Formula, Space group, Method, Result, measured
trigonal Ag5RhPt2, "P3m1, trigonal", MACE-MPA-0 (machine-learned potential), C44 25.90 GPa; ν_VRH 0.352; longitudinal acoustic velocity (polycrystalline average) 3.742 km s⁻¹; polycrystalline transverse sound velocity 1.788 km s⁻¹; Debye characteristic temperature from elastic data 233.8 K, -
Ba2Zn7Ga, P-4m2, PET-OMat-S (machine-learned potential), C44 19.77 GPa; ν_VRH 0.345; longitudinal acoustic velocity (polycrystalline average) 3.117 km s⁻¹; polycrystalline transverse sound velocity 1.517 km s⁻¹; Debye characteristic temperature from elastic data 178.9 K, -
rhombohedral Sn2Ge2SSeTe2, "R3m, rhombohedral", PET-OMat-S (machine-learned potential), C44 19.65 GPa; ν_VRH 0.268; longitudinal acoustic velocity (polycrystalline average) 2.971 km s⁻¹; polycrystalline transverse sound velocity 1.672 km s⁻¹; Debye characteristic temperature from elastic data 183.2 K, -
tetragonal KCuC2, "P4/mmm, tetragonal", SevenNet-0 (machine-learned potential), C44 1.70 GPa; ν_VRH 0.280, -
rhombohedral BGa3Al3Sb7, "R3m, rhombohedral", PET-OMat-S+D3(BJ) (machine-learned potential), C44 26.13 GPa; ν_VRH 0.276; empirically predicted hardness HV 4.436 GPa; longitudinal acoustic velocity (polycrystalline average) 4.355 km s⁻¹; polycrystalline transverse sound velocity 2.424 km s⁻¹; Debye characteristic temperature from elastic data 266.7 K, -
Pd5Ni2Sb, I4/mmm, PET-OMat-S (machine-learned potential), C44 68.64 GPa; ν_VRH 0.377; longitudinal acoustic velocity (polycrystalline average) 4.452 km s⁻¹; polycrystalline transverse sound velocity 1.978 km s⁻¹; Debye characteristic temperature from elastic data 270.4 K, -
Mo4Re, I4/m, PET-OMat-S (machine-learned potential), C44 106.8 GPa; ν_VRH 0.307; longitudinal acoustic velocity (polycrystalline average) 5.869 km s⁻¹; polycrystalline transverse sound velocity 3.097 km s⁻¹; Debye characteristic temperature from elastic data 412.2 K, "Mo0.8Re0.2 (alloy, bcc, Im-3m): Debye temperature 420 K (calorimetric)"
hexagonal Sc3YN2, "P6_3/mmc, hexagonal", PET-OMat-S (machine-learned potential), C44 16.70 GPa; ν_VRH 0.294; longitudinal acoustic velocity (polycrystalline average) 5.942 km s⁻¹; polycrystalline transverse sound velocity 3.207 km s⁻¹; Debye characteristic temperature from elastic data 415.0 K, -
tetragonal IrRu8, "I4/mmm, tetragonal", SevenNet-l3i5 (machine-learned potential), C44 139.8 GPa; ν_VRH 0.362; longitudinal acoustic velocity (polycrystalline average) 5.911 km s⁻¹; polycrystalline transverse sound velocity 2.751 km s⁻¹; Debye characteristic temperature from elastic data 382.5 K, -
trigonal Ta4Cr2C3, "P3m1, trigonal", PBEsol, C44 113.3 GPa; ν_VRH 0.271; longitudinal acoustic velocity (polycrystalline average) 5.900 km s⁻¹; polycrystalline transverse sound velocity 3.309 km s⁻¹; Debye characteristic temperature from elastic data 475.0 K, -
Y2Ga2Ge2N, I4/mmm, PET-OMAD-S (machine-learned potential), C44 37.43 GPa; ν_VRH 0.263; longitudinal acoustic velocity (polycrystalline average) 4.930 km s⁻¹; polycrystalline transverse sound velocity 2.796 km s⁻¹; Debye characteristic temperature from elastic data 352.1 K, -
rhombohedral V2Mn3CoGe2, "R3m, rhombohedral", PBEsol, C44 119.4 GPa; ν_VRH 0.290; longitudinal acoustic velocity (polycrystalline average) 6.974 km s⁻¹; polycrystalline transverse sound velocity 3.794 km s⁻¹; Debye characteristic temperature from elastic data 560.1 K, -